Computed values

## amorphous phase of In-Ga-Zn-O with 5:1:3 cation stoichiometry, O atom (neighbours Zn at 2.05 Å (which has 4 O), In at 2.15 Å (6 O), In at 2.21 Å (5 O), In at 2.27 Å (6 O); 2.4 Å from the defect) at an O vacancy (charge +2; the missing O was bonded to 4 In; nearest metals In at 2.2 Å, In at 2.4 Å, In at 2.4 Å, In at 2.4 Å and Zn at 3.6 Å), broadening = 1 eV, energy calibrated to expt. ZnO peak
r2SCAN with half a core hole results
remark: not checked against measurements; a learned potential made the glass
cross section at the 1st of 4 maxima in the O K-edge NEXAFS spectrum: 1.12 Mb
absolute height of the 2nd of 4 peaks in the oxygen K-edge absorption spectrum: 1.07 Mb
O K-edge XANES peak cross-section (peak 3 of 4): 0.86 Mb
σ_peak (O K-edge, peak 4 of 4): 0.38 Mb